Simulation summary

Crystal; Space group; Method; Formation energy [eV per atom]
Al4GeSiTe2; No. 8; r2SCAN+rVV10; -0.21
MoBO3; No. 182; r2SCAN+U; -2.32